DFT results

Within HISS, the (001) face of yttrium(III) telluride (space group Fddd) (19.3 Å film) is found to have a calculated minimum direct band gap of 1.829 eV.
Within r2SCAN+SOC, Ga substituting for Al in MgY2Al (space group P4/mmm) (1 in 8) (remark: doubtful: it includes the strain energy of another functional's geometry) is found to have a substitution energy of -0.3 eV.
Within r²SCAN, Cd substituting for Sn in IrSn (space group P-3m1) (1 in 18) is found to have a cell parameter a of 3.984 Å, a lattice parameter c of 5.649 Å, an average of the 6 shortest interatomic distances from the doping site of 2.772 Å and a volumetric strain based on volume per atom of -0.021 %.
Within BEEF-vdW, a neutral vacant nickel site (Va$_{\mathrm{Ni}}$) in Ge6 Ni6 Y1 (space group P$\bar{3}$1m) (39-atom cell, from the pure elements) (remark: doubtful: it includes the strain energy of another functional's geometry) is found to have an E$_{f}$ of 0.9 eV.
Within r2SCAN+D3(BJ), Pt1 Se1 Te1 (space group P3m1) is found to have a cell parameter a of 3.906 Å and a lattice parameter c of 25.60 Å.
Within BEEF-vdW, a neutral Ga-on-Cu antisite (site 1 of 2) in ZrCu6Ga6 (space group C2/m) (26-atom cell, from the pure elements) (remark: doubtful: it includes the strain energy of another functional's geometry) is found to have an E$_{f}$ of 0.8 eV.
Within HSE, Al1 In1 N6 Sc4 (space group Pmm2) is found to have a calculated largest eigenvalue gap in the neighborhood of the Fermi level of 1.677 eV and a calculated HOMO-LUMO gap of 1.677 eV.
Within r²SCAN, a neutral indium-on-antimony antisite (In$_{\mathrm{Sb}}$) (site 1 of 2) in In4 Sb3 Se1 (space group I$\bar{4}$2m) (32-atom cell, from the pure elements) is found to have an E$_{f}$ of -0.4 eV.
Within GGA-PBEsol, the (100) face of Cu1 Ir1 S2 (space group C2/m) (5.8 Å film) (remark: doubtful: the cells may differ in a second way, such as a distortion that only some of them made, so their differences needn't come from the stated change) is found to have a surface energy σ of 0.9 J m-2.
Within r²SCAN, the (110) face of Au2 In1 Mg3 (space group P4/mmm) (9.4 Å film) is found to have a surface energy σ of 0.8 J m-2.
Within r²SCAN, Cs6RbKAu4P4 (space group Cm) is found to have a formation energy from the elements of -0.6 eV/atom.
Within r2SCAN+rVV10, the (11$\bar{2}$0) face of Al3 Cu1 Ni1 (space group R3m) (4.2 Å film) is found to have a work function φ of 4.5 eV.